crystal & space group & functional & result \\
\hline
SrYCuTe3 & P21/m, No. 11 & r2SCAN+rVV10 & mean Bader effective charge Q_B of Sr 1.49 e; mean Bader effective charge Q_B of Y 1.85 e; mean Bader effective charge Q_B of Cu 0.16 e; mean Bader effective charge Q_B of Te -1.17 e \\
Ag2CuAsO4 & P1, No. 1 & DFT (r2SCAN) & mean Bader effective charge Q_B of Ag 0.58 e; mean Bader effective charge Q_B of Cu 0.83 e; mean Bader effective charge Q_B of As 2.75 e; mean Bader effective charge Q_B of O -1.19 e \\